DFT results

According to PBEsol, CoNiSi2 [Pmm2] (+1.5% shear, axes [001] and [010]) has a magnetic moment per atom of 0.07 Bohr magnetons per atom. According to rev-vdW-DF2, CuMoP2S6 [C2] has a magnetic moment per atom of 0.30 Bohr magnetons per atom. According to PBE, FeGaO6Sb2 [R3] has a magnetic moment per atom of 0.50 Bohr magnetons per atom. According to PBE, GeMnO4 [Cmmm] has a magnetic moment per atom of 0.00 Bohr magnetons per atom. At the r2SCAN level, Fe2SbTe [P-6m2] (-0.8% uniaxial strain along [0001]) shows a magnetic moment per atom of 0.85 Bohr magnetons per atom. At the r2SCAN level, Ca2CrO9V2 [P21] shows a magnetic moment per atom of 0.14 Bohr magnetons per atom. According to PBEsol, FeLa2O6Ti [R-3] (+1% (0001) biaxial strain) has a magnetic moment per atom of 0.40 Bohr magnetons per atom. According to PBEsol, Cu3Au-type MnPt3 (ferromagnetic (001) planes stacked antiferromagnetically) has a magnetic moment per atom of 0.00 Bohr magnetons per atom. Measurements on MnPt3 (Cu3Au type, Pm-3m) find a saturation moment per atom of 1.01 μB (0 K, ordered state). At the vdW-DF-C09 level, Fe5Si3 [P63/mcm] shows a magnetic moment per atom of 0.92 Bohr magnetons per atom. In experiments on it, the saturation moment per atom is 0.606 μB (D8_8 (Mn5Si3 type), 0 K). According to PBE, Y6FeCo2Ni15 [R3m] has a magnetic moment per atom of 0.28 Bohr magnetons per atom. At the LAK level, KLaO6Ru2 [I-42m] ((001) in-plane biaxial strain of +1.5%, no out-of-plane cell relaxation) shows a magnetic moment per atom of 0.40 Bohr magnetons per atom. At the PBEsol level, Ba2NbO6Ru [P4/mmm] ((110) in-plane biaxial strain of +3%, no out-of-plane cell relaxation) shows a magnetic moment per atom of 0.11 Bohr magnetons per atom.